Computed values

Q: What does DFT (r2SCAN) give for orthorhombic Lu₂O₁₂W₃?
A: The bulk elastic modulus is 35 GPa.

Q: What does HSE06 with spin-orbit coupling where it matters, at 300 K give for BiLa₃O₇ (space group Cmcm)?
A: The hole density-of-states effective mass (HSE06) is 3.02 m_e and the conduction-band DOS effective mass from HSE06 is 0.74 m_e.

Task: estimate the DFT (PBEsol) result for Co₆Fe₅Si (space group Immm).
Answer: electron-phonon resistivity at 300 K along the direction of highest conductivity 4.96 uOhm cm, average phonon-limited current spin polarization 96 %, abs(mean current spin polarization), e–ph scattering only 96 % and largest phonon-limited transport spin polarisation along any direction 96 %

Task: estimate the r2SCAN, from the optical spectrum result for NbW₄ (space group R3̄m).
Answer: Drude plasma frequency 6.96 eV

Task: estimate the Eliashberg theory (on r2SCAN's linear response, with PBEsol's spin-orbit correction) result for PtTe (space group R-3m).
Answer: λ⟨ω²⟩ (r2SCAN, with any SOC correction) 65 meV² and ω_log (r2SCAN, with any SOC correction) 9.5 meV

Task: estimate the r2SCAN+U result for GaO₄Ta (space group I4₁md).
Answer: crystal density 8.03 g/cm^3 and decomposition energy (negative if stable) 40 meV/atom

Q: What does r2SCAN+rVV10 give for the (112) surface of KSrN4 (space group C2/m)?
A: The surface energy is 0.49 J m-2.

Q: What does DFT (r2SCAN) give for the (211) surface of MnFe8 (space group I4/mmm)?
A: The surface energy is 2.54 J m-2.

Task: estimate the DFT (r2SCAN) result for MgTe₄Ti₂ (space group C2/m).
Answer: cell volume per atom 26.5 Å^3/atom

Q: What does DFT (r2SCAN) give for the (112) surface of Ta5Ge3 (space group I4/mcm)?
A: The work function is 3.92 eV.

Task: estimate the DFT (r2SCAN) result for the Pt₆Si₅ (115) surface (space group P2₁/m).
Answer: surface energy 1.63 J m-2

Q: What does DFT (r2SCAN) give for As₂SeY₃ (space group Immm)?
A: The modulus of elasticity in shear is 56 GPa and the Young's modulus (Y) is 138 GPa.